ordered RbCl0.5Br0.5 (P4mm) / DFT (PBE) / calculated Eg (direct): 4.167 eV
ordered Hg0.5Zn0.5S (P3m1), -0.8% uniaxial strain along [0001] / PBEsol+U / calculated Eg (direct): 0.282 eV
SnMgO2 (Ama2) / HSE06@PBE / calculated Eg (direct): 2.225 eV
ordered Hf0.5Zr0.5S1.5Se0.5 (P3m1), +3.6% biaxial strain in the (0001) plane, other dimensions held / GLLB-SC / calculated Eg (direct): 2.374 eV
ordered Ge0.75Si0.25 (P3m1), +5.4% shear strain between [1-100] and [0001] / GFN1-xTB (tight binding) (remark: doubtful: the gap is so narrow that the bands may be crossed or inverted) / calculated Eg (direct): 0.408 eV
AlScO3 (Pnma) / optB88-vdW / calculated Eg (direct): 3.589 eV
ordered Na0.5Li0.5TaS3 (R32) / DFT (PBE) (remark: doubtful: the gap is so narrow that the bands may be crossed or inverted) / calculated Eg (direct): 0.103 eV
Mg2Zn3CdO6 (Cm), -3% uniaxial strain along [010] / vdW-DF-cx / calculated Eg (direct): 1.211 eV